First-principles data

crystal & symmetry & method & result \\
\hline
Rb2Pa2S5 & Cmce & r2SCAN+rVV10 & mean Bader basin volume (Rb) 27.2 Å³; mean Bader basin volume (Pa) 19.1 Å³; mean Bader basin volume (S) 27.9 Å³ \\
C$_{5}$Nb$_{4}$Ta & Immm, #71 & DFT-r2SCAN & mean Bader basin volume (Ta) 10.8 Å³; mean Bader basin volume (Nb) 10.8 Å³; mean Bader basin volume (C) 11.6 Å³ \\
CuFe$_{2}$Zr$_{6}$ & Immm, #71 & DFT-r2SCAN & mean Bader basin volume (Zr) 18.4 Å³; mean Bader basin volume (Fe) 20.1 Å³; mean Bader basin volume (Cu) 22.8 Å³ \\
cubic ITl & - & r2SCAN+rVV10 & mean Bader basin volume (Tl) 30.9 Å³; mean Bader basin volume (I) 42.4 Å³ \\
Cu$_{3}$La$_{2}$RuSn$_{4}$ & P$\bar{4}$m2, #115 & DFT-r2SCAN & mean Bader basin volume (La) 23.3 Å³; mean Bader basin volume (Ru) 22.3 Å³; mean Bader basin volume (Cu) 17.0 Å³; mean Bader basin volume (Sn) 24.2 Å³ \\
Co8PdS8 & Fm-3m & DFT-r2SCAN & mean Bader basin volume (Co) 10.7 Å³; mean Bader basin volume (Pd) 15.7 Å³; mean Bader basin volume (S) 18.0 Å³ \\
CsKP$_{2}$Yb$_{2}$ & P4mm, #99 & r2SCAN+rVV10 & mean Bader basin volume (Cs) 41.0 Å³; mean Bader basin volume (K) 25.4 Å³; mean Bader basin volume (Yb) 19.1 Å³; mean Bader basin volume (P) 43.3 Å³ \\
VRuRh6 & P4/mmm & DFT-r2SCAN & mean Bader basin volume (V) 9.2 Å³; mean Bader basin volume (Ru) 13.5 Å³; mean Bader basin volume (Rh) 14.4 Å³ \\